A (0001)-oriented film of Ti₆Bi₂N (roughly 14 angstroms thick, using the ordered phase's crystallographic axes) was studied in r2SCAN, where its density of states within about 0.2 eV of the Fermi level equals 1.097 states/eV per atom.